DFT results

PBE gives W substituting for Mo in wulfenite (PbMoO4) (I41/a) (1 in 4) (remark: doubtful: it includes the strain energy of another functional's geometry) a substitution energy E_sub of -0.39 eV.
LDA predicts that Cu_Ir in IrRu5 (No. 155) (1 in every 4 substituted) (remark: doubtful: it includes the strain energy of another functional's geometry) has a substitution energy E_sub of 1.34 eV.
r2SCAN gives O substituting for N (next to 3 Hf and 3 Zr) in Hf2Zr2N3 (R3m) (under -0.8% of biaxial strain in the (0001) plane (on the ordered crystal's own axes), 1 in 12) (remark: doubtful: it includes the strain energy of another functional's geometry) a substitution energy E_sub of -1.54 eV.
r2SCAN predicts that O_N (site 1 of 2) in NbTaN (No. 157) (1 in every 9 substituted) has a substitution energy E_sub of -0.53 eV.
LDA gives Ga_Be in α-quartz BeF2 (No. 152) (1 in every 9 substituted) (remark: doubtful: it includes the strain energy of another functional's geometry) a substitution energy E_sub of 4.78 eV.
PBE+D3(BJ) predicts that Bi substituting for Te in MoSTe (P-3m1) (1 in 8) has a substitution energy E_sub of 1.05 eV.
PET-MAD-S 1.6 (machine-learned potential) gives W_Ti (site 2 of 2) in ordered Hf0.25Ti0.75N (No. 166) (1 in every 12 substituted) a substitution energy E_sub of 4.01 eV.
PBE+D3(BJ) predicts that P_Se in ordered AlSe0.5S0.5 (No. 187) (1 in every 18 substituted) has a substitution energy E_sub of 1.80 eV.
PET-MAD-S 1.6 (machine-learned potential) gives Ge_P in B2NP (No. 156) (1 in every 9 substituted) a substitution energy E_sub of 2.96 eV.
PBE gives Ga_Si (site 2 of 9) in ordered Ge0.25Si0.75 (No. 6) (1 in every 18 substituted) a substitution energy E_sub of 0.52 eV.
PBEsol gives Mo substituting for Ti in Hf2TiC3 (P2/m) (1 in 4) a substitution energy E_sub of 1.43 eV.
MACE-MPA-0+D3(BJ) (machine-learned potential) predicts that Se_Sb (site 1 of 5) in Al2In4PSb5 (No. 156) (1 in every 15 substituted) has a substitution energy E_sub of -0.84 eV.